Computed values

gaseous MgCl(OH), name: chloro(hydroxo)magnesium; ωB97M-V//ωB97X-D3(BJ); oxygen 2p content of the orbital vacated by vertical electron removal 65 %; chlorine 3p content of the orbital vacated by vertical electron removal 34 %; root-mean-square orbital radius r<sub>rms</sub> of the electron removed by vertical ionization 2.1 Å
gaseous HCHO, name: formaldehyde; ωB97M-V//ωB97X-D3(BJ); oxygen 2p content of the orbital vacated by vertical electron removal 74 %; hydrogen 1s content of the orbital vacated by vertical electron removal 22 %; root-mean-square orbital radius r<sub>rms</sub> of the electron removed by vertical ionization 1.2 Å
gaseous C5F10O, name: perfluoro(3-methyl-2-butanone); ωB97M-V//ωB97X-D3(BJ); oxygen 2p content of the orbital vacated by vertical electron removal 59 %; carbon 2p content of the orbital vacated by vertical electron removal 20 %; fluorine 2p content of the orbital vacated by vertical electron removal 14 %; carbon 2s content of the orbital vacated by vertical electron removal 4 %; root-mean-square orbital radius r<sub>rms</sub> of the electron removed by vertical ionization 1.6 Å
gaseous TaOCl3, name: trichlorooxotantalum; ωB97M-V//ωB97X-D3(BJ); oxygen 2p content of the orbital vacated by vertical electron removal 50 %; chlorine 3p content of the orbital vacated by vertical electron removal 45 %; root-mean-square orbital radius r<sub>rms</sub> of the electron removed by vertical ionization 2.0 Å
gaseous TaF4(OiPr), name: tetrafluoro(isopropoxo)tantalum; ωB97M-V//ωB97X-D3(BJ); oxygen 2p content of the orbital vacated by vertical electron removal 45 %; carbon 2p content of the orbital vacated by vertical electron removal 36 %; fluorine 2p content of the orbital vacated by vertical electron removal 7 %; hydrogen 1s content of the orbital vacated by vertical electron removal 5 %; root-mean-square orbital radius r<sub>rms</sub> of the electron removed by vertical ionization 1.8 Å
gaseous Au(OH), name: hydroxogold; ωB97M-V//ωB97X-D3(BJ); oxygen 2p content of the orbital vacated by vertical electron removal 79 %; gold 5d content of the orbital vacated by vertical electron removal 20 %; root-mean-square orbital radius r<sub>rms</sub> of the electron removed by vertical ionization 1.3 Å
gaseous GeOF2, name: difluorooxogermanium; ωB97M-V//ωB97X-D3(BJ); oxygen 2p content of the orbital vacated by vertical electron removal 90 %; germanium 4p content of the orbital vacated by vertical electron removal 5 %; root-mean-square orbital radius r<sub>rms</sub> of the electron removed by vertical ionization 1.0 Å
gaseous Cu(OiPr), name: isopropoxocopper; ωB97M-V//ωB97X-D3(BJ); oxygen 2p content of the orbital vacated by vertical electron removal 70 %; copper 3d content of the orbital vacated by vertical electron removal 12 %; carbon 2p content of the orbital vacated by vertical electron removal 11 %; root-mean-square orbital radius r<sub>rms</sub> of the electron removed by vertical ionization 1.4 Å
gaseous SeO2Cl2, name: dichlorodioxoselenium; ωB97M-V//ωB97X-D3(BJ); oxygen 2p content of the orbital vacated by vertical electron removal 92 %; chlorine 3p content of the orbital vacated by vertical electron removal 7 %; root-mean-square orbital radius r<sub>rms</sub> of the electron removed by vertical ionization 1.7 Å
gaseous CuH(dmap), name: (1-dimethylamino-2-propoxo)hydridocopper; ωB97M-V//ωB97X-D3(BJ); oxygen 2p content of the orbital vacated by vertical electron removal 73 %; hydrogen 1s content of the orbital vacated by vertical electron removal 10 %; copper 3d content of the orbital vacated by vertical electron removal 9 %; carbon 2p content of the orbital vacated by vertical electron removal 5 %; root-mean-square orbital radius r<sub>rms</sub> of the electron removed by vertical ionization 1.4 Å
gaseous SO2H2, name: dihydridodioxosulfur; ωB97M-V//ωB97X-D3(BJ); oxygen 2p content of the orbital vacated by vertical electron removal 64 %; hydrogen 1s content of the orbital vacated by vertical electron removal 32 %; residual weight of the vertically ionized orbital after projecting out the occupied free-atom shells 4 %; root-mean-square orbital radius r<sub>rms</sub> of the electron removed by vertical ionization 1.6 Å
gaseous InOI, name: iodooxoindium; ωB97M-V//ωB97X-D3(BJ); oxygen 2p content of the orbital vacated by vertical electron removal 88 %; indium 5p content of the orbital vacated by vertical electron removal 7 %; root-mean-square orbital radius r<sub>rms</sub> of the electron removed by vertical ionization 1.2 Å